amorphous Ga-Zn oxide (Ga:Zn = 2:1), Ga atom (bonded to 4 O at 1.82 to 1.86 Å) (the lower in coupling of 2 such), defect-free, quenched sample 3 / HSE06 on r2SCAN geometries (remark: such values missed their lab check; a learned potential made the glass) / quadrupole interaction constant C_Q of the ⁷¹Ga nucleus: 10.3 MHz
amorphous oxide with a metal composition of In:Ga:Zn = 1:3:6, Ga atom (bonded to 4 O; 3.46 Å from the defect) at an O vacancy (charge +2; the missing O was bonded to 1 Ga and 3 Zn; nearest metals Ga at 2.0 Å, Zn at 2.1 Å, Zn at 2.7 Å, Zn at 2.8 Å and Ga at 3.4 Å) / DFT-r2SCAN (remark: such values missed their lab check; a learned potential made the glass) / quadrupole interaction constant C_Q of the ⁷¹Ga nucleus: 18.6 MHz / quadrupole asymmetry parameter η: 0.13